First-principles data

Q: What does rev-vdW-DF2//r2SCAN+rVV10 give for the reaction [C2H3O2]* + Hf(NEtMe)4 → NEtMe* + [C2H3O2]Hf(NEtMe)3 (Hf(NEtMe)4 = tetrakis(ethylmethylamido)hafnium) at a full inhibitor layer of acetic acid (bound by AcOH + OH* → C2H3O2* + H2O; 3.4 per nm²) on amorphous SiO2 with 4.1 OH per 100 Å² of surface (surface cell area 1.45 nm²) (remark: not checked against measurements; one patch of a glass that a learned potential made; the slab has a lower form)?
A: The reaction energy from the separated reactants to the adsorbed products is -1.29 eV and the net reaction energy with reactants and products at infinite separation is -0.61 eV.